{"formula": "Cu2S", "sg": "P43212", "case": "Cu vacancy", "xc": "r2SCAN with HSE06 band edges", "(0/-) thermodynamic transition level above the valence band edge [eV]": 0.07, "(0/-) thermodynamic transition level below the conduction band edge [eV]": 1.66}
{"formula": "ordered CdTe0.75Se0.25", "sg": "R3m", "case": "Se-on-Cd antisite defect (SeCd), Wyckoff position 3a (0, 0, 0.74)", "xc": "DD-RSH-CAM", "remark": "further charges may be stable", "(2+/+) thermodynamic transition level above the valence band edge [eV]": 0.12, "(2+/+) thermodynamic transition level below the conduction band edge [eV]": 1.46, "(+/0) thermodynamic transition level above the valence band edge [eV]": 0.31, "(+/0) thermodynamic transition level below the conduction band edge [eV]": 1.26}